Calculated properties

DFT-PBEsol run on Bi3SnLa8Te4 (R-3m, rhombohedral), neutral lanthanum monovacancy (next to 3 Bi and 3 Te), supercell size: 32 atoms, reference: pure elements finished: E_form = 2.96 eV
HISS run on Bi2CaO6(11-20) surface (P-31m, trigonal), thickness t = 11.1 Å finished: calculated direct gap E_g,dir = 3.100 eV
DFT-HSE06 run on HRhS2, phosphorus replacing sulfur (4-fold site) in a sheet, substitution level 1/16 (remark: doubtful) finished: WF = 5.99 eV
DFT-PBEsol run on InZn6SrBa (P3m1, trigonal) finished: v_t (polycrystal) = 1.512 km/s, θ_D from the mean sound velocity = 183.0 K